DFT results

We ran DLPNO-CCSD(T)/CBS//B3LYP-D4 plus ωB97M-V/SMD solvation on Si-Si oxidation in the Si(SiH3)(OH)F-SiH3 silicon cluster model by H2O2(aq) (3 more waters included explicitly, 1 mol dm⁻³ etchant, oxidation proceeds stepwise) (remark: this method missed its lab check; in ωB97M-V/SMD it lies below a neighboring minimum, so is no barrier from that side) and found that its Gibbs energy of the first transition state relative to the separated reactants (Si-O forms and H transfer, 25 °C) is 51.4 kJ/mol.